Calculations on MoCl₅-then-SiH₂I₂ thermal ALD of MoSi₂ on Mo/Si-terminated tetragonal MoSi₂ (110) (doses: 10 Pa for 2 s then 100 Pa for 10 s, with 5 s purges) with a mean-field microkinetic model on r2SCAN+rVV10//rev-vdW-DF2 (worse than guessing on published processes) (remark: this model missed its lab check; some by-products' volatility is assumed; no growth of MoSi2; that may be false, as this functional puts deposition too far uphill; the amount may depend on the film's assumed reach) yield a net Mo growth per cycle (100 °C) of 0.00 atoms/nm², a net Si growth per cycle (100 °C) of 0.00 atoms/nm², a net Mo growth per cycle (200 °C) of 0.00 atoms/nm², a net Si growth per cycle (200 °C) of 0.00 atoms/nm², a net Mo growth per cycle (300 °C) of 0.00 atoms/nm² and a net Si growth per cycle (300 °C) of 0.00 atoms/nm².